Computed values

HSE06 gives substitutional Si on the B site neighboring substitutional O on the N site in h-boron nitride (P63/mmc, hexagonal) (at the measured lattice, charge +1, spin 1/2, about Cs symmetry, nucleus: B with 3 N at 1.44 to 1.46 Å, 3.13 Å from the atom with the most spin) a ¹¹B quadrupolar coupling constant CQ of 3.74 MHz, an electric field gradient asymmetry parameter of 0.04, a ∫(ρ↑ − ρ↓) dV over the atom's Voronoi cell of 0.020 electrons and a p-projected spin magnetization within the atom's PAW sphere of -0.003 electrons.